Computed values

optB88-vdW on rev-vdW-DF2 geometries predicts that an ordered monolayer of the thiol C11H24OS (R-SH → RS* + H*, R = 11-hydroxyundecyl, H* on a surface anion) on clean ($\bar{1}$11) surface of monoclinic HfO$_2$ (remark: this kind of calculation missed its lab check; at one density or more, protons moved, so the layer isn't quite the equation's product) has a packing density with the lowest energy per molecule (out of 2.29 and 4.58) of 2.29 molecules/nm².
rev-vdW-DF2 gives an ordered monolayer of the phosphonic acid C11H25O4P (R-PO(OH)2 → RPO3H* + H*, R = 11-hydroxyundecyl, H* on a surface anion) on clean (001) surface of monoclinic WO$_3$ (remark: this kind of calculation missed its lab check; at one density or more, protons moved, so the layer isn't quite the equation's product) a packing density with the lowest energy per molecule (out of 1.84 and 3.69) of 1.84 molecules/nm².
rev-vdW-DF2 predicts that an ordered monolayer of C6H6O (R-OH → RO* + ½ H2, R = phenyl) on adsorbate-free Cu(111) surface (remark: this kind of calculation missed its lab check) has a packing density with the lowest energy per molecule (out of 3.64, 4.55 and 5.21) of 4.55 molecules/nm².